{"compound": "surface reaction SiH2Cl2* → SiH2Cl* + Cl* on CsCl-type RuSi (110), Ru/Si-terminated, carrying 7.2 Cl per nm² beforehand", "system": "0.97 nm² cell", "method": "rev-vdW-DF2", "remark": "the saddle has no imaginary mode on a rigid slab; the surface itself rearranges; the layer rearranges into a higher form than its reference, and a lower one may exist; the saddle is mainly another motion than the bond's breaking", "breaking Cl-Si bond distance at the TS [Å]": 2.95, "q_ads(TS), net Bader charge [e]": -0.11, "ZPVE correction to the forward barrier height [eV]": -0.04}